{"compound": "2H-MoTe2 (space group P63/mmc) with V replacing 4.17% of the Mo atoms (5.4×10²⁰ cm⁻³)", "system": "bulk layered crystal, periodic array of neutral dopants, at the undoped r2SCAN+rVV10 lattice", "method": "r2SCAN+rVV10", "remark": "not checked against measurements; rough, as the carriers share unlike valleys", "mean linear eigenstrain of the cell [%]": -0.101, "fractional change in the c lattice constant if the supercell were relaxed [%]": -0.612, "strain normal to the c axis if the cell were allowed to relax [%]": 0.155, "dopant-induced linear strain normalized to dopant density [Å³]": -1.86, "calculated strain-induced band-gap shift (dopant lattice strain only) [eV]": -0.036}